Computed values

crystal & space group & case & method & remark & net p-electron spin within the atom's projector augmented-wave sphere [electrons] \\
\hline
m-ZrO$_2$ & - & Al atom occupying a Zr lattice site paired with a C atom occupying an O lattice site, charge 0, spin 1/2, on the O site with 3 Zr at a mean 2.09 Å, about C1 symmetry, nucleus: O with 3 Zr at 2.10 to 2.19 Å, 2.76 Å from the atom with the most spin & DFT-HSE06 & this charge is never the stable one & 0.025 \\
alpha-Al$_2$O$_3$ & - & vanadium atom occupying an Al lattice site, charge +1, spin 1/2, about C1 symmetry, nucleus: O with 1 V at 1.80 Å and 3 Al at 1.91 to 2.07 Å, 1.8 Å from the atom with the most spin & DFT-HSE06 & - & -0.028 \\
monoclinic HfO2 & P21/c & Ir on Hf's site, charge 0, spin 1/2, about C1 symmetry, nucleus: O with 1 Ir at 2.09 Å and 3 Hf at 2.17 to 2.29 Å, 2.09 Å from the atom with the most spin & DFT-HSE06 & - & 0.027 \\